PBE0-D3(BJ)//ωB97X-D3(BJ) gives the electron-induced loss of a singly charged chlorine cation from gas-phase SiCl3(OAc) leaving neutral SiCl2(OAc) and 2 free electrons (remark: not checked against measurements) a 0 K thermochemical threshold energy of 17.61 eV.
transition-state theory on r2SCAN+rVV10 gives the reaction Hf(NMe2)4 → C8H23HfN4* + H* (by C-H scission; Hf(NMe2)4 = tetrakis(dimethylamido)hafnium) at a full inhibitor layer of bis(dimethylamino)dimethylsilane (bound by SiMe2(NMe2)2 → SiC6H17N2* + ½ H2; 2.0 per nm²), less one molecule per cell, on clean (110) facet of Mo (1.54 nm² supercell, gas pressure 10 Pa) (remark: not checked against measurements; an unconfirmed saddle; the inhibitors move aside, over an unknown barrier; with estimated vibrations) an Arrhenius Ea of the reaction from the adsorbed state at 250 °C of 0.57 eV, a log10 A (s⁻¹), reaction from the adsorbed state, 250 °C of 13.1, a base-10 logarithm of the unimolecular rate constant from the adsorbed state in s⁻¹ at 250 °C of 7.6, a common logarithm of the rate coefficient for the reverse process (per second) at 250 °C of 0.9 and a log10 of the reaction probability per surface collision at 250 °C of -0.9.
binary-encounter-Bethe (BEB) theory on Hartree-Fock orbitals with an ωB97M-V threshold gives gaseous ScOBr (name: bromooxoscandium) (remark: not checked against measurements; Hartree-Fock's electronic state may differ from DFT's) a total ionization cross section at an incident electron energy of 12 eV of 0.552 Å², a total ionization cross section at an incident electron energy of 15 eV of 2.25 Å², a total ionization cross section at an incident electron energy of 20 eV of 4.55 Å², a total ionization cross section at an incident electron energy of 30 eV of 7.14 Å², a total ionization cross section at an incident electron energy of 50 eV of 9.02 Å² and a total ionization cross section at an incident electron energy of 70 eV of 9.35 Å².
r2SCAN+rVV10 predicts that an antipolar Pbca Hf0.5Zr0.5O2 (210) slab in vacuum (7 cation layers) (hkl relative to a 10.0 Å × 5.2 Å × 5.1 Å cell, alternating Hf and Zr cation planes, unpassivated) (remark: not checked against measurements; the k-mesh can miss a band edge) has an electron affinity (E_vac − bulk EC), higher-E_vac face of 1.96 eV and a depth of the bulk conduction band minimum below vacuum on the lower-vacuum-level side of 1.72 eV.